First-principles data

Compound  Method  Remark  Barrier height ΦBn [eV]  Barrier height ΦBp [eV]
monoclinic niobium ditelluride (10-1)/orthorhombic Y3TaO7(010)  r²SCAN+rVV10 with HSE06 band edges  this method failed a lab check: a barrier's change between two metals on one substrate  1.67  3.40
hexagonal Ti2InN(0001)/rhombohedral potassium lutetium sulfide (0001)  r²SCAN+rVV10 with HSE06 band edges  this method failed a lab check: a barrier's change between two metals on one substrate  3.04  0.241
vanadium/indium phosphide (110) contact  r²SCAN with HSE06 band edges  this method failed a lab check: a barrier's change between two contacts on one III–V crystal; this method failed a lab check: a barrier's change between two nitrides or other such compounds on Si or Ge  0.284  1.05
bcc tantalum(100)/scheelite calcium tungstate (001)  r²SCAN+rVV10 with HSE06 band edges  this method failed a lab check: a barrier's change between two metals on one substrate  0.376  5.20
Rh2Ge/germanium(001) contact  r²SCAN with HSE06 band edges  -  0.669  -0.0163
hexagonal molybdenum monocarbide (10-10)/cubic aluminum arsenide (110)  r²SCAN+rVV10 with HSE06 band edges  this method failed a lab check: a barrier's change between two metals on one substrate  0.526  1.45
hexagonal Pt2Si3(0001)/hexagonal copper scandium oxide (10-10)  r²SCAN+rVV10 with HSE06 band edges  this method failed a lab check: a barrier's change between two metals on one substrate  1.59  2.06
antifluorite diiridium phosphide (110)/tetragonal lead titanate (100), coincidence cell 2  r²SCAN+rVV10 with HSE06 band edges  this method failed a lab check: a barrier's change between two metals on one substrate  0.722  2.14